Simulation summary

Co (#225), freestanding 2.94 nm thick membrane with (100) surface orientation, made, 17 atomic layers, 300 K, current along [011]
functional: GGA-PBEsol
remark: not checked against measurements; a lower magnetic state may have been missed
ballistic conductance per unit width for a Fermi level shift of -0.2 eV: 52.6 G₀/nm
ballistic conductance per unit width for a Fermi level shift of -0.1 eV: 54.3 G₀/nm
ballistic conductance per unit width for a Fermi level shift of +0.1 eV: 56.8 G₀/nm
ballistic conductance per unit width for a Fermi level shift of +0.2 eV: 57.2 G₀/nm

Pd2Al3 (#164), freestanding 3 nm thick membrane with (10-10) surface orientation, made, 25 atomic layers, both faces Al-terminated, 300 K, current along [1-210]
functional: PBEsol on rescaled r2SCAN geometries
remark: not checked against measurements
conductance per unit width in the ballistic limit: 18.5 G₀/nm
ballistic conductance per unit cross-sectional area: 0.480 ×10¹⁵ S/m²
ballistic conductance per area normalized to the bulk value: 0.861
conductivity relative to bulk at the same constant relaxation time: 0.727

Nb (#229), freestanding 1.17 nm thick membrane with (110) surface orientation, made, 5 atomic layers, with 6.4 O atoms/nm² adsorbed in an ordered layer on the top face, 300 K, current along [001]
functional: PBEsol on rescaled r2SCAN geometries
remark: not checked against measurements
conductance per unit width in the ballistic limit: 20.0 G₀/nm
ballistic conductance per unit cross-sectional area: 1.33 ×10¹⁵ S/m²
ballistic conductance per area normalized to the bulk value: 0.675
conductivity relative to bulk at the same constant relaxation time: 0.517
G_bal/G_bal,clean along the same crystal direction: 0.797

TaC (#225), freestanding 1.93 nm thick membrane with (111) surface orientation, made, 15 atomic layers, both faces Ta-terminated, 300 K, current along [1-21]
functional: RPBE on rescaled r2SCAN geometries
remark: not checked against measurements
ballistic conductance per unit width for a Fermi level shift of -0.2 eV: 13.6 G₀/nm
ballistic conductance per unit width for a Fermi level shift of -0.1 eV: 14.4 G₀/nm
ballistic conductance per unit width for a Fermi level shift of +0.1 eV: 11.8 G₀/nm
ballistic conductance per unit width for a Fermi level shift of +0.2 eV: 12.5 G₀/nm

IrSi (Pnma), free-standing 1.66 nm thick (101) film, 24 atomic layers, both faces Ir-terminated and cut 0.21 Å above the next Si layer, 300 K, current along [10-1]
functional: RPBE on rescaled r2SCAN geometries
remark: not checked against measurements; functionals differ widely on its moments
ballistic conductance per unit width for a Fermi level shift of -0.2 eV: 7.30 G₀/nm
ballistic conductance per unit width for a Fermi level shift of -0.1 eV: 6.31 G₀/nm
ballistic conductance per unit width for a Fermi level shift of +0.1 eV: 4.36 G₀/nm
ballistic conductance per unit width for a Fermi level shift of +0.2 eV: 4.28 G₀/nm

RhAl (Pm-3m), free-standing 0.43 nm thick (111) film, 5 atomic layers, both faces Al-terminated, 300 K, current along [10-1]
functional: PBEsol on rescaled r2SCAN geometries
remark: not checked against measurements
conductance per unit width in the ballistic limit: 3.29 G₀/nm
ballistic conductance per unit cross-sectional area: 0.595 ×10¹⁵ S/m²
ballistic conductance per area normalized to the bulk value: 1.41
conductivity relative to bulk at the same constant relaxation time: 0.819

AuAl2 (Fm-3m), free-standing 1.1 nm thick (100) film, 7 atomic layers, both faces Al-terminated, 300 K, current along [001]
functional: PBEsol on rescaled r2SCAN geometries
remark: not checked against measurements
ballistic conductance per unit width for a Fermi level shift of -0.2 eV: 11.4 G₀/nm
ballistic conductance per unit width for a Fermi level shift of -0.1 eV: 11.2 G₀/nm
ballistic conductance per unit width for a Fermi level shift of +0.1 eV: 11.2 G₀/nm
ballistic conductance per unit width for a Fermi level shift of +0.2 eV: 10.8 G₀/nm

Al3Ir (#194), freestanding 3.1 nm thick membrane with (0001) surface orientation, made, 24 atomic layers, both faces Al-terminated and cut 1.32 Å above the next Al/Ir layer, 300 K, current along [1-100]
functional: r2SCAN meta-GGA
remark: not checked against measurements; magnetic here, unlike the bulk, perhaps spuriously
ballistic conductance per unit width for a Fermi level shift of -0.2 eV: 11.1 G₀/nm
ballistic conductance per unit width for a Fermi level shift of -0.1 eV: 11.3 G₀/nm
ballistic conductance per unit width for a Fermi level shift of +0.1 eV: 11.1 G₀/nm
ballistic conductance per unit width for a Fermi level shift of +0.2 eV: 11.0 G₀/nm

Ru (#194), freestanding 2.99 nm thick membrane with (0001) surface orientation, made, 14 atomic layers, with 7.9 F atoms/nm² adsorbed in an ordered layer on the top face, 300 K, current along [11-20]
functional: RPBE on rescaled r2SCAN geometries
remark: not checked against measurements
ballistic conductance per unit width for a Fermi level shift of -0.2 eV: 48.8 G₀/nm
ballistic conductance per unit width for a Fermi level shift of -0.1 eV: 49.6 G₀/nm
ballistic conductance per unit width for a Fermi level shift of +0.1 eV: 51.5 G₀/nm
ballistic conductance per unit width for a Fermi level shift of +0.2 eV: 51.9 G₀/nm

TaN (#187), freestanding 0.72 nm thick membrane with (0001) surface orientation, made, 5 atomic layers, both faces Ta-terminated, with 6.7 F atoms/nm² adsorbed in an ordered layer on the top face, 300 K, current along [11-20]
functional: PBEsol + non-self-consistent spin-orbit coupling on rescaled r2SCAN geometries
remark: not checked against measurements; functionals differ widely on its moments
conductance per unit width in the ballistic limit: 4.33 G₀/nm
ballistic conductance per unit cross-sectional area: 0.468 ×10¹⁵ S/m²
ballistic conductance per area normalized to the bulk value: 24.6
conductivity relative to bulk at the same constant relaxation time: 23.4
G_bal/G_bal,clean along the same crystal direction: 0.531

Al2Sc (#227), freestanding 0.69 nm thick membrane with (100) surface orientation, made, 7 atomic layers, both faces Al-terminated, 300 K, current along the less conductive in-plane <110> axis
functional: PBEsol on rescaled r2SCAN geometries
remark: not checked against measurements; the relaxation wasn't fully converged; functionals differ widely on its moments
conductance per unit width in the ballistic limit: 4.04 G₀/nm
ballistic conductance per unit cross-sectional area: 0.454 ×10¹⁵ S/m²
ballistic conductance per area normalized to the bulk value: 0.833
conductivity relative to bulk at the same constant relaxation time: 0.580

Pd2Si (#189), freestanding 1.25 nm thick membrane with (0001) surface orientation, made, 7 atomic layers, both faces Pd/Si-terminated and cut 1.75 Å above the next Pd/Si layer, 300 K, current along [11-20]
functional: PBEsol + non-self-consistent spin-orbit coupling on rescaled r2SCAN geometries
remark: not checked against measurements
conductance per unit width in the ballistic limit: 4.06 G₀/nm
ballistic conductance per unit cross-sectional area: 0.254 ×10¹⁵ S/m²
ballistic conductance per area normalized to the bulk value: 0.727
conductivity relative to bulk at the same constant relaxation time: 0.864